Computed values

clean Si(001)-2×1, strained by +3.0% in its plane, reaction AsH3(g) → AsH2* + H* (dissociative adsorption) at the two atoms of one dimer (bare Si and bare Si), 2.51 nm² cell by r²SCAN+rVV10 → bond distance of the new As-Si bond in the product state 2.39 Å, bond distance of the new H-Si bond in the product state 1.49 Å